Calculated properties

compound	space group	system	method	result
In2SeBr6	I4/m, no. 87	-	DFT (LDA)	hole eff. mass (directional harmonic avg.) 0.823 m_0; Voigt–Reuss–Hill shear modulus 7.09 GPa; VRH-averaged elastic modulus E 19.54 GPa; C11 45.79 GPa; C12 12.24 GPa; C13 21.29 GPa
Zn2GaAl3O8	R-3m, no. 166	(0001) in-plane biaxial strain of -1.2%	HSE06+BSE	n_BSE(589 nm) 1.875
V2NP	P63/mmc, no. 194	-	DFT (LDA)	D(E) averaged from about 0.2 eV below to about 0.2 eV above E_F 0.618 states/eV per atom
Pb2SeTe	Pmm2, no. 25	uniaxial [010] strain of +2.4%	DFT-PBEsol	lowest q = 0 optical phonon frequency ν_opt (minus sign if imaginary) -51.03 cm-1
Sn4SSe3	Pmmm, no. 47	-	DFT (r2SCAN)	formation enthalpy -0.4 eV/atom
Sn2F3Br	Cmcm, no. 63	-	HSE06+BSE	n_BSE(589 nm) 2.383
Rb4HIBr2	P2/m, no. 10	-	optB88-vdW	Voigt–Reuss–Hill shear modulus 6.71 GPa; VRH-averaged elastic modulus E 17.26 GPa; Poisson's ratio (Hill) 0.286; longitudinal wave speed c_L in a polycrystal 2.643 km/s; transverse sound velocity v_t of the polycrystalline aggregate 1.447 km/s
Al5Si	Cmmm, no. 65	-	DFT-PBEsol	formation enthalpy 0.0 eV/atom